Computed values

optB88-vdW run on monoclinic Mo2Si8TiZr (Pm, No. 6) (remark: doubtful: it includes the strain energy of another functional's geometry) finished: ΔHf = -0.27 eV per atom
vdW-DF-cx run on rhombohedral Hg3Mg2SeTe4 (R3m, No. 160) finished: ΔHf = -0.44 eV per atom